DFT results

Crystal; Symmetry; System; Functional; Heat of formation [eV atom⁻¹]; measured
LuB2C4; Pm; -; r²SCAN; -0.25; -
EuPtSi; P-6m2; -; GGA-PBE; -0.98; -
BiYO₂I₂; No. 99; -; r2SCAN+rVV10; -2.07; -
Sn₆Mn₆Zr; No. 191; -; r²SCAN; -0.14; -
Sr2OsO6; Fm-3m; -; GGA-PBE; -1.84; -
LaNa₂IO₆; No. 148; -; r2SCAN+rVV10; -1.84; -
PbFCl-type SrBrF; -; -; PBE0; -3.26; -
Li3Bi; P63/m; -; r²SCAN; -0.53; Li3Bi (Fm-3m): formation enthalpy = -55.5 kcal/mol (298 K)
CsFeF4; P4/mmm; -; r2SCANh; -2.94; -
Ra2AcBiO6; Fm-3m; -; r²SCAN; -2.49; -
LiTa2WAu2; C2/m; -; r²SCAN; -0.16; -
NiBr2; R-3m; -; r2SCAN+rVV10; -0.69; formation enthalpy = -50.7 kcal/mol (298 K)
InCuRb₂Br₆; No. 4; -; HSEsol; -1.26; -
LiClO3; P1; -; r²SCAN; -0.70; LiClO3 (phase not stated): formation enthalpy = -88.2 kcal/mol (298 K)
Mn₂BF₇; No. 5; -; r2SCAN+U; -2.98; -
La2Co14Zn3; R3m; -; r²SCAN; -0.03; -
ZrSr₂SiO₆; No. 225; -; r²SCAN; -3.36; -
Ir₂ErSi₂; No. 129; -; GGA-PBE; -1.04; -
Ni3Ge; Fm-3m; -; r²SCAN; -0.17; Ni3Ge (Pm-3m): formation enthalpy = -117 kJ/mol
NiB2O4; C2/c; -; r²SCAN; -2.17; -
Be₁₁C₄N₂; No. 166; -; r²SCAN; -0.51; -
FeTi₄B₇; No. 25; -; r²SCAN; -0.86; -
MnLiPO₅; No. 5; -; r2SCAN+U; -2.23; -
CoK₃O₄; No. 62; -; r2SCAN+U; -1.35; -
Y₅Na₂Rb₃O₁₀; No. 12; -; r²SCAN; -2.94; -
KTaF6; R-3m; -; r2SCAN0; -3.58; -
Ag₃RbSe₂; No. 12; -; r2SCAN+rVV10; -0.51; -
BePt₂Ti₂Si; No. 99; spin polarisation off; r2SCAN+rVV10; -0.67; -
Nb₄Cr₂O₁₃; No. 8; -; r2SCAN+U; -2.75; -
CoNiKS₂; No. 119; -; r²SCAN; -0.75; -
Ga₂IrMg; No. 225; -; GGA-PBE; -0.27; -
Fe₉Si₃O₁₆; No. 160; -; r2SCAN+U; -2.04; -